DFT results

[PBEsol+U] monoclinic ordered Cd0.25Hg0.25Zn0.5Se [Pm] (remark: doubtful: it includes the strain energy of another functional's geometry): energy of mixing from CdZnSe2 and HgZnSe2 in the R3m structure = 0.287 meV/atom